According to B2GP-PLYP-D3(BJ)//ωB97X-D3(BJ), the gas-phase dissociative ionization e⁻ + SiH3(OEt) → SiH3 + OEt⁺ (rearranged) + 2 e⁻ (remark: not checked against measurements) has a thermochemical threshold energy at 0 K of 10.98 eV.
At the CCSD(T)//ωB97X-D3(BJ) level, the gas-phase reaction e + ScBr → Sc⁺ + Br + 2e (remark: not checked against measurements; includes a large, rough spin-orbit shift; a ground state's spin is unsure) shows a thermochemical threshold energy at 0 K of 10.25 eV.
According to B2GP-PLYP-D3(BJ)//ωB97X-D3(BJ), the gas-phase ion-pair formation e⁻ + InMe2(NMe2) → InMe(NMe2)⁺ + CH3⁻ + e⁻ (remark: not checked against measurements) has a thermochemical threshold energy at 0 K of 8.77 eV.
According to PBE0-D3(BJ)//ωB97X-D3(BJ), the gas-phase DEA pathway of FeF2(CO)2 with FeF2(CO)⁻ as the ionic fragment and CO as the neutral fragment (remark: not checked against measurements) has a thermochemical threshold energy at 0 K of -1.22 eV.
According to PBE0-D3(BJ)//ωB97X-D3(BJ), the gas-phase dissociative ionization e⁻ + SnMe2(CF3) → SnMe2 + CF3⁺ + 2 e⁻ (remark: not checked against measurements) has a thermochemical threshold energy at 0 K of 10.75 eV.
According to B2GP-PLYP-D3(BJ)//ωB97X-D3(BJ), the gas-phase dissociative ionization e⁻ + InH2(OiPr) → InH(OiPr) + H⁺ + 2 e⁻ (remark: not checked against measurements) has a thermochemical threshold energy at 0 K of 16.41 eV.
At the B2GP-PLYP-D3(BJ)//ωB97X-D3(BJ) level, the gas-phase dissociative ionization e⁻ + Mo(EtCp) → Mo⁺ + EtCp + 2 e⁻ (remark: not checked against measurements) shows a thermochemical threshold energy at 0 K of 9.38 eV.
According to ωB97M-V//ωB97X-D3(BJ), the gas-phase ion-pair formation e⁻ + BMe2(SiCl3) → BMe2⁺ + SiCl3⁻ + e⁻ (remark: not checked against measurements) has a thermochemical threshold energy at 0 K of 6.75 eV.